{"compound": "Co3Si", "space_group": "Pm-3m", "system": "spins ferromagnetic", "method": "DFT-PBEsol", "magnetic moment [μB/atom]": 0.27}
{"compound": "AgCuHgSnS₄", "space_group": "I4̄, No. 82", "method": "PET-OMAD-S (machine-learned potential)", "remark": "without LO-TO splitting", "maximum zone-center phonon frequency (no LO-TO splitting) [cm^-1]": 324}
{"compound": "InPF₆", "space_group": "R3̄, No. 148", "method": "rSCAN", "hole effective mass (harmonic mean over directions) [m0]": 3.373}
{"compound": "Sn₅S₂SeTe₂", "space_group": "R3̄m, No. 166", "system": "ε_biax = -0.8% in the (0001) plane", "method": "DFT-PBEsol", "calculated band-gap energy [eV]": 0.00}
{"compound": "WCu₂Al₈", "space_group": "C2/m, No. 12", "method": "PET-MAD-S 1.6 (machine-learned potential)", "bulk elastic modulus [GPa]": 111}
{"compound": "BaCuPO4", "space_group": "I-4", "method": "PBEsol+D3(BJ)", "mean atomic volume [Å³ per atom]": 15.6}
{"compound": "rubidium lithium molybdate", "space_group": "P31c, No. 159", "system": "ε_biax = +0.5% in the (0001) plane", "method": "DFT-r2SCAN", "remark": "doubtful", "hole effective mass (harmonic mean over directions) [m0]": 3.738}
{"compound": "Ti₃Mo₄", "space_group": "I4/mmm, No. 139", "system": "at 10 GPa", "method": "vdW-DF2", "mean atomic volume [Å³ per atom]": 16.0}